Simulation summary

RPBE//rev-vdW-DF2 predicts that the reaction Ru(CH3)Cp(CO)2* → Ru(CH3)(CO)2* + (Cp)* on Ru(0001) precovered with 10.1 O per nm² (surface cell area 1.59 nm²) (remark: DFT didn't follow the whole path; the reactant is unbound in this method, so this means little) has an activation barrier from the adsorbed reactant of 1.40 eV.
ωB97M-V/SMD//B3LYP-D4 gives the aqueous cleavage of the Si-C bond of SiF3-CH2OH (a cluster model of a low-k film, as made or after a plasma) by acid hydrolysis with H3O⁺ (3 further explicit waters, etchant at 1 mol/L, associative path) (remark: this method missed its lab check; probably too high, as the hydronium must stay beside the bond) an electronic energy of the reactant complex relative to the separated reactants of -32.6 kJ/mol, an electronic energy of the first transition state relative to the separated reactants (Si-O forms and 2 H transfers) of 4.5 kJ/mol, an electronic energy of the intermediate relative to the separated reactants (adduct) of -28.1 kJ/mol, an electronic energy of the second transition state relative to the separated reactants (Si-O forms, Si-C breaks and H transfer) of 100.3 kJ/mol and an electronic energy of the product complex relative to the separated reactants of -135.3 kJ/mol.